Simulation summary

NaZr3Te6 (space group P-31m) was studied in rev-vdW-DF2, where its total magnetic moment per atom equals 0.00 Bohr magnetons per atom. Within r2SCAN meta-GGA, ZrAuZn (space group P6_3/mmc) is found to have a total magnetic moment per atom of 0.00 Bohr magnetons per atom. Within r2SCAN meta-GGA, the (105) surface plane of ThCr2Si2-type BaRh2As2 (space group I4/mmm) is found to have a WF of 3.02 eV. MgZr30Sn18Si5 (space group R-3m) was studied in r2SCAN meta-GGA, where its K0 equals 115 GPa.